wurtzite GaN [P63mc], Ga on N's site, net spin 2 μB at charge +2 and 3 μB at charge +1 | HSE06 + one-dimensional multiphonon theory (remark: the carrier changes its orbital on the way; from an extrapolated curve; such values missed their lab check badly, and real capture can be far faster) | direct multiphonon capture cross-section at 300 K (hole capture at charge +1) 9.8e-21 cm² | direct multiphonon capture cross-section at 150 K (hole capture at charge +1) 1e-21 cm² | direct multiphonon capture cross-section at 450 K (hole capture at charge +1) 3.6e-20 cm² | direct multiphonon capture coefficient at 300 K (hole capture at charge +1) 9.8e-14 cm³/s | activation energy of the capture cross-section near 300 K (hole capture at charge +1) 0.08 eV
gas-phase reaction HfCl4(OMe2) → HfCl4 + Me2O | a collision-limit estimate on PBE0-D3(BJ) (remark: not checked against measurements) | log10 of an upper bound on the high-pressure rate constant in s⁻¹ (200 °C) 10.5 | log10 of an upper bound on the high-pressure rate constant in s⁻¹ (300 °C) 11.7 | log10 of an upper bound on the high-pressure rate constant in s⁻¹ (400 °C) 12.6
InGaZnO₄ in the amorphous phase, Ga atom (bonded to 4 O; 3.31 Å from the defect) at an O vacancy (charge +2; the missing O was bonded to 1 In, 1 Ga and 1 Zn; nearest metals Zn at 2.0 Å, Ga at 2.3 Å, In at 2.5 Å, Ga at 3.1 Å and Ga at 3.3 Å) | DFT-r2SCAN (remark: such values missed their lab check; a learned potential made the glass) | quadrupole coupling C_Q of ⁷¹Ga -13.6 MHz | field-gradient asymmetry η 0.78
free pair of neutral strontium and lutetium atoms, lowest-lying electronic state obtained | scalar-relativistic r2SCAN | highest occupied orbital energy (1.4 Å apart) -3.09 eV | highest occupied orbital energy (1.5 Å apart) -3.02 eV | highest occupied orbital energy (1.6 Å apart) -2.84 eV | highest occupied orbital energy (1.8 Å apart) -2.32 eV | highest occupied orbital energy (2 Å apart) -2.11 eV | highest occupied orbital energy (2.2 Å apart) -2.56 eV
PdSe [P42/m], r2SCAN structure | DFT-r2SCAN (remark: its Fermi surface is small, so slight doping could change this greatly; it has a gap, or nearly one, in some functional, so may be no metal) | ballistic conductance per area (across the (001) plane) 0.0179 ×10¹⁵ S/m² | ballistic conductance per area (across the (100) plane) 0.0160 ×10¹⁵ S/m² | ballistic conductance per area (across the (110) plane) 0.0160 ×10¹⁵ S/m² | ballistic conductance per area (across the (101) plane) 0.0165 ×10¹⁵ S/m² | ballistic conductance per area (across the (111) plane) 0.0162 ×10¹⁵ S/m²
amorphous indium gallium zinc oxide with an atomic ratio of In:Ga:Zn = 1:3:2, O atom (neighbours Ga at 1.82 Å (which has 4 O), Ga at 1.84 Å (4 O), Zn at 2.25 Å (5 O), Zn at 2.41 Å (5 O)), pristine structure from quench run 2, 1 eV line broadening, absolute energy scale set by the measured peak of ZnO | LAK with a full core hole on r2SCAN geometries (remark: not checked against measurements; a learned potential made the glass) | peak cross-section of the O K-edge absorption (1st of 3 peaks) 1.46 Mb | peak cross-section of the O K-edge absorption (2nd of 3 peaks) 0.90 Mb | peak cross-section of the O K-edge absorption (3rd of 3 peaks) 0.45 Mb
gas-phase DI process e⁻ + Si(CF₃)F → 2e⁻ + SiF⁺ + CF₃ | r2SCAN-D4//ωB97X-D3(BJ) (remark: not checked against measurements) | thermochemical threshold energy at 0 K 10.33 eV
bare Mo(110) versus methylated amorphous SiO2 (a model of SiOCH), with 2.8 Si-CH3 and 1.4 OH per nm², initial uptake of MoCl5 after the inhibitor pyridine (100 Pa; a layer with a one-molecule gap in each cell wherever it stays), precursor at 10 Pa | transition-state theory on optB88-vdW//r2SCAN+rVV10 (no better than guessing on published processes) (remark: r2SCAN+rVV10 missed its lab check on sticking probabilities; first steps on ideal surfaces, not a film's selectivity; one patch of a glass that a learned potential made; the slab may have a lower form; this approach missed its lab check on selectivity; uptake on Mo(110) may be too high) | log10 of the uptake rate on Mo(110) over that on SiOCH (250 °C) 2.3 | log10 of the uptake rate on Mo(110) over that on SiOCH (400 °C) 2.8
β-N₄Si₃, N-site vacancy complexed with the H interstitial, charge -3, spin 1/2, on the N site with 3 Si at a mean 1.74 Å, about Cs symmetry, nucleus: Si with 4 N at 1.71 to 1.75 Å, 5.01 Å from the atom with the most spin, mean of 2 alike | DFT-HSE06 (remark: the isotropic part lacks core polarization) | isotropic ²⁹Si hyperfine coupling a -61.0 MHz | axial ²⁹Si hyperfine coupling b (A∥ = a + 2b) -2.56 MHz
a-InZnO (In:Zn = 1:3), Zn atom (bonded to 5 O; 2.51 Å from the defect) at interstitial H (charge +1; as a hydroxyl; nearest metals Zn at 2.3 Å, Zn at 2.4 Å, Zn at 2.5 Å, Zn at 2.6 Å and Zn at 2.7 Å) | LAK on r2SCAN geometries (remark: such values missed their lab check; a learned potential made the glass) | quadrupole coupling C_Q of ⁶⁷Zn 16.5 MHz
hydrogen interstitial (H_i) in a-In-Sn-Zn-O with In:Sn:Zn = 3:1:2, 145-atom supercell, sample 4 | HISS (remark: a learned potential made the glass; not checked against measurements) | transition level below conduction band (+1/-1, between each charge's most stable site, counting only the hydride at -1) -0.80 eV | transition level below conduction band (+1/-1, between each charge's most stable site) -0.27 eV
clean Mo(110) vs. a-Si₃N₄ bearing 4.3 NH₂/nm² and 4.3 NH/nm², initial uptake of MoOF4 after the inhibitor aniline (100 Pa; a full layer wherever it stays), partial pressure of the precursor: 10 Pa | transition-state theory on r2SCAN+rVV10 (no better than guessing on published processes) (remark: this method missed its lab check on sticking probabilities; first steps on ideal surfaces, not a film's selectivity; one patch of a glass that a learned potential made; the limits are for a further step that takes 1 s or no time; the slab has a lower form; this approach missed its lab check on selectivity) | lower limit of log10 of the uptake rate on Mo(110) over that on Si3N4 (400 °C) -5.2 | lower limit of log10 of the uptake rate on Mo(110) over that on Si3N4 (550 °C) -4.9 | upper limit of log10 of the uptake rate on Mo(110) over that on Si3N4 (400 °C) 0.0 | upper limit of log10 of the uptake rate on Mo(110) over that on Si3N4 (550 °C) -0.4
free pair of neutral krypton and iodine atoms, state: lowest found, energy reference: free atoms | scalar-relativistic MP2 (remark: not checked against measurements) | interaction energy (1.5 Å apart) 40.64 eV | interaction energy (1.6 Å apart) 28.93 eV | interaction energy (1.8 Å apart) 15.19 eV | interaction energy (2 Å apart) 7.970 eV | interaction energy (2.2 Å apart) 4.089 eV | interaction energy (2.4 Å apart) 2.052 eV
polar orthorhombic (Pca21) Hf0.5Zr0.5O2 with Si on 6.25% of the cation sites, (001) film at -3% biaxial strain, one quasi-random Hf15Zr15Si2O64 cell, uniform polarization reversal through the tetragonal structure | DFT-r2SCAN (remark: not checked against measurements) | switching barrier 82.5 meV per formula unit | energy of the reversed state relative to the start, with the dopants left in place 20.7 meV per formula unit | spontaneous polarization (half the charge switched along c) 55.8 μC/cm²
Ti(CH₃C(CH₂)CH₃)Br₃* on Al-terminated Al₃Ti(110) | rev-vdW-DF2 (remark: some starts fell apart, so it may be short-lived) | longest C-C bond length within the adsorbate 1.55 Å
CuAl2 [I4/mcm], In on Al's site, rich limits set by the pure elements or spontaneous vacancies, ignoring other compounds | optB86b-vdW on r2SCAN geometries (remark: not checked against measurements) | solution energy (Cu-rich, In from bulk In) 0.40 eV | solution energy (Al-rich, In from bulk In) 0.64 eV